mBEEF run on KVS2O8 (C2/m) finished: magnetic moment = 0.17 μB per atom
DFT (PBEsol) run on manganese aluminum (P4/mmm), 120° spin-spiral state finished: magnetic moment = 0.00 μB per atom
DFT (PBEsol) run on iron digermanide (I4/mcm), +1.5% strain along the [001] axis, no transverse cell relaxation finished: magnetic moment = 0.36 μB per atom
DFT (r2SCAN) run on IrCo3 (Imm2) finished: magnetic moment = 1.49 μB per atom
hybrid DFT (HSE06) run on Sc3Ag3VS8 (scandium silver vanadium sulfide) (R-3m) finished: magnetic moment = 0.11 μB per atom
DFT (PBEsol) run on CuGeF6 (P-31c) finished: magnetic moment = 0.12 μB per atom
hybrid DFT (HSE06) run on VCuTe2 (vanadium copper telluride) (P2_1/m), all spins aligned parallel finished: magnetic moment = 0.52 μB per atom
DFT (PBEsol) run on Co-Ir-Ni-Al compound Co4IrNiAl2 (Cmmm) finished: magnetic moment = 0.34 μB per atom
PBEsol+SOC run on La-Mn-Ti-Sn compound LaMnTiSn2 (I-4m2) (remark: doubtful) finished: magnetic moment = 0.38 μB per atom
WC run on L12 Fe3Ga, -0.75% uniaxial deformation along [111] finished: magnetic moment = 1.66 μB per atom
hybrid DFT (HSE06) run on SrRuFeO6 (strontium ruthenium iron oxide) (P-31m) (remark: not the ground state) finished: magnetic moment = 0.34 μB per atom
DFT (r2SCAN) run on U-Cd compound UCd (P4/mmm) finished: magnetic moment = 1.02 μB per atom
HSEsol run on Cr4C3O (Cmmm) finished: magnetic moment = 1.23 μB per atom
hybrid DFT (HSE06) run on Co-Pt-Pd compound CoPt3Pd4 (C2/m), lattice parameters set to CoPt3Ni4 values finished: magnetic moment = 0.59 μB per atom
BEEF-vdW run on KNaPuCl6 (potassium sodium plutonium chloride) (Cm) finished: magnetic moment = 0.44 μB per atom
HISS run on PuSi3 (P4/mmm) finished: magnetic moment = 0.00 μB per atom
MS-PBEl run on Sc-Zr-Fe compound Sc4ZrFe5 (P4/mmm), under 6 GPa finished: magnetic moment = 0.39 μB per atom
WC run on Sc-Ru-Co compound Sc2Ru3Co (R-3m), +2% uniaxial deformation along [0001] finished: magnetic moment = 0.07 μB per atom
PBEsol+SOC run on Yb-Mn-Sn compound YbMn2Sn2 (I4/mmm) (remark: not the ground state; 4f moments left out) finished: magnetic moment = 0.96 μB per atom
HSEsol run on Ag2CoSnS4 (I-4), +1% biaxial strain in the (001) plane, other dimensions held finished: magnetic moment = 0.00 μB per atom
hybrid DFT (HSE06) run on vanadium monosulfide (P6_3mc), collinear uudd ordering finished: magnetic moment = 0.00 μB per atom
DFT (r2SCAN) run on L12-ordered Fe3Pt finished: magnetic moment = 2.34 μB per atom [expt.: saturation moment per atom = 2.2 μB (Cu3Au (L1_2) type, ordered, extrapolated to 0 K, magnetization)]
rVV10 run on MnCo2Ge (manganese cobalt germanide) (Fm-3m), ε_biax = +2% in the (111) plane finished: magnetic moment = 1.25 μB per atom [expt.: unstrained MnCo2Ge (Fm-3m): saturation moment per atom = 1.27 μB (magnetisation measurement)]
DFT (r2SCAN) run on Cd2NiO3 (P-3m1), spins up-up-down-down finished: magnetic moment = 0.00 μB per atom
TM run on Ti-Sn compound Ti3Sn (Pm-3m), lattice parameters set to Sc3Sn values finished: magnetic moment = 0.44 μB per atom
DFT (PBEsol) run on Ta-Mn-Al compound TaMn4Al3 (P4/mmm) finished: magnetic moment = 0.69 μB per atom
DFT (PBEsol) run on La2NiO4 (lanthanum nickel oxide) (Cmce), under 5 GPa finished: magnetic moment = 0.08 μB per atom
WC run on V-Pd compound VPd3 (Pm-3m), +4.5% uniaxial deformation along [001] finished: magnetic moment = 0.32 μB per atom
DFT (r2SCAN) run on Ir2Co3PtAl2 (Pmmm), +0.5% biaxial strain in the (001) plane finished: magnetic moment = 0.82 μB per atom
hybrid DFT (HSE06) run on Ce-Pt-Zn-Pb compound Ce2Pt4ZnPb3 (P-4m2) finished: magnetic moment = 0.22 μB per atom
DFT (r2SCAN) run on NaCrHfTe4 (sodium chromium hafnium telluride) (Cm) finished: magnetic moment = 0.43 μB per atom
N12 run on Mn-Ni compound MnNi2 (C2/m), +2.25% uniaxial deformation along [010] finished: magnetic moment = 0.00 μB per atom